First-principles data

V4Ni2P3 in Amm2, (010) surface, 10.5 Å film / GGA-PBEsol / average nearest-neighbour interatomic distance 2.288 Å / film thickness (nucleus to nucleus) 8.998 Å / shortest nearest-neighbor distance 2.180 Å
WB$_{2}$ in R-3m, no. 166, neutral B$_{i}$, supercell of 36 atoms / r²SCAN+rVV10 / density of electronic states g(E) within roughly 0.4 eV on either side of the Fermi level 0.242 states/eV per atom
OsHCl6 in C2/m / HSE12 / computed widest band gap in the vicinity of the Fermi level 2.296 eV / computed energy gap between occupied and unoccupied states 2.296 eV / highest spin moment of any atom 1.837 μ_B
Pd$_{14}$CrTe in P4/mmm, no. 123, neutral V$_{Pd}$ (site 3 of 5), supercell of 32 atoms / r²SCAN (remark: doubtful) / net magnetic moment of the simulation cell (spin only) 4.571 μ_B
Pb$_{2}$SrO$_{2}$BrCl in P-1, no. 2 / revTPSS (remark: doubtful: it includes the strain energy of another functional's geometry) / SrPb$_{2}$O$_{2}$Cl$_{2}$–SrPb$_{2}$O$_{2}$Br$_{2}$ mixing energy (C2/m endmembers as reference) 1.223 meV atom⁻¹
Al$_{4}$AsSb$_{3}$ in P3m1, no. 156, (11-20)-oriented surface, 6.4 Å slab / GGA-PBEsol / IP 5.1 eV
YAgSSe in R-3m, (0001) surface, 10.9 Å film / GGA-PBEsol / electron affinity (EA) 4.6 eV
Mo$_{13}$Nb$_{3}$ in Pm-3m, no. 221, neutral V$_{Mo}$ (site 1 of 4), supercell of 32 atoms / r²SCAN / mean outward displacement of first-shell atoms from the defect site -0.024 Å / largest displacement of a host atom 0.024 Å
Ti$_{5}$Se$_{4}$ in I4/m, no. 87, Na$_{Ti}$ (7-fold site), with 20% sodium / GGA-PBEsol / density of electronic states g(E) within roughly 0.4 eV on either side of the Fermi level 0.794 states/eV per atom
L10 PtCo, Sc$_{Pt}$, 1 in every 16 substituted / GGA-PBEsol / substitution energy E$_{sub}$ -1.1 eV
Ni$_{3}$Pt in I4/mmm, no. 139 / GGA-PBEsol / density of electronic states g(E) within roughly 0.2 eV on either side of the Fermi level 1.534 states/eV per atom / spin polarization ratio near the Fermi energy -67.22 % / highest spin moment of any atom 0.732 μ_B
Cu$_{3}$AlTi in R3m, no. 160 / GAM / magnetization M 0.0 Bohr magnetons per atom
Al$_{3}$In$_{4}$P$_{6}$As in P1, no. 1, neutral As$_{P}$ (site 3 of 6), 28-atom host supercell, chemical potentials taken from the elemental phases / DFT-LDA (remark: doubtful: it includes the strain energy of another functional's geometry) / defect formation energy 0.1 eV
Cd4ZnS4Se in R3m / DFT-LDA / hole effective mass (harmonic mean over directions) 0.217 m_0
vacancy-ordered double perovskite Rb2PdBr6 in Fm-3m, (110) surface, 14.6 Å film / GGA-PBEsol / IP 6.4 eV
Mg2Al2S3Te2 in P-3m1, sheet, 2 layers / HSE06+D3 / cleaving energy 0.2 J m⁻²